Calculated properties

## InGaZnO4 in P2/m, Si on Ga's site next to a vacancy of O, Ga and Zn ordered in rows, charge +1, C1 but nearly Cs symmetry, local vibrational mode: the highest of 4, mainly a stretch of O-Si
PBEsol at r²SCAN's lattice results
remark: its lab check passed, but had no case like this
harmonic frequency: 882 1/cm